Calculated properties

We ran RPBE//rev-vdW-DF2 on Mo(NH3)/β-Mo2N(001) (mixed Mo/N termination) (remark: the same calculation in rev-vdW-DF2 missed its lab check) and found that its E_f relative to Mo(s) and NH3(g) is 1.12 eV.